Computed values

five-coordinate site of ScF3(100), ligand transfer F* + Si(CH3)3(NMe2) → NMe2* + SiF(CH3)3, which hands NMe2 to a top Sc atom (originally bonded to 5 F), 1.62 nm² cell by r2SCAN+rVV10 (remark: the product has a lower form) -> length of the new N-Sc bond in the product 1.97 Å